{"compound": "Na8Fe5O10", "space_group": "Cm", "method": "r²SCAN", "largest on-site spin moment [μB]": 3.600}